Calculated properties

| crystal | symmetry | system | theory | remark | result |
|---|---|---|---|---|---|
| 1T-HfS2 | - | - | r2SCAN+D3(BJ)-ATM | - | V/N 23 Å^3/atom |
| IrCoNi2Si4 | Pm | under biaxial strain of -2.4% in the (001) plane | PBE | - | mean density of states in a window of roughly ±0.2 eV centred on E_F 0.353 states/eV per atom; energy relative to the unstrained structure 14.70 meV atom⁻¹; mean in-plane stress (negative in compression) -7.913 GPa |
| Cs2ZnSeSO6 | R-3m | under biaxial strain of +1% in the (0001) plane | PBEsol | - | out-of-plane strain normal to (0001) -1.126 % |
| Zn2SeTe | P3m1 | - | GLLB-SC | - | orientationally averaged effective hole mass (harmonic average) 0.288 m_0 |
| Sn3GeO8 | Cmmm | uniaxial [010] strain of -1% | PBEsol | - | orientationally averaged effective hole mass (harmonic average) 1.401 m_0; energy relative to the unstrained structure 1.503 meV atom⁻¹; uniaxial tensile stress (negative in compression) -3.761 GPa |
| InGa2PBi2 | I-4m2 | - | r2SCAN+rVV10 | - | mean density of states in a window of roughly ±0.2 eV centred on E_F 0.088 states/eV per atom |
| TaNbN2 | P3m1 | - | SevenNet-0 (machine-learned potential) | - | formation energy per atom -0.8 eV atom⁻¹ |
| PtPdCo2Ge4 | Pm | - | r²SCAN | - | V/N 15 Å^3/atom |
| Ag2PdSn | Pm | under biaxial strain of +1% in the (001) plane | SevenNet-l3i5 (machine-learned potential) | - | energy relative to the unstrained structure 1.144 meV atom⁻¹; mean in-plane stress (negative in compression) 0.999 GPa |
| Ta3NbO10 | Pmm2 | under biaxial strain of +1.5% in the (001) plane | PBE | - | lattice constant a 3.915 Å; unit cell dimension b 7.532 Å; unit cell dimension c 6.181 Å; mass density 7.250 g/cm³; mean nearest-neighbour (NN) spacing 1.954 Å; minimum distance from Ta to its nearest neighbors 1.942 Å |
| AgCu2Al | R3m | - | MACE-MPA-0 (machine-learned potential) | - | formation energy per atom 0.0 eV atom⁻¹ |
| LiTlCr4O9 | C2/m | - | PBE+U | - | largest on-site spin moment 2.840 Bohr magnetons |
| Li2MgCd | P63/mmc | - | r²SCAN | - | V/N 21 Å^3/atom |
| VSe2 | - | atomically thin sheet, in-plane ε_xx = ε_yy = +2.4% | PBEsol | not the ground state | work function Φ 5.1 eV |
| ZrGe2SiO8 | Cmmm | under biaxial strain of -1.6% in the (001) plane | PBEsol | without LO-TO splitting | top zone-centre optical mode 877 cm^-1 |
| RbTl2Bi | Fm-3m | keeping the KTl2Bi lattice | PW91 | - | lowest Γ-point phonon frequency excluding acoustic modes (imaginary reported as negative) 56.36 cm^-1 |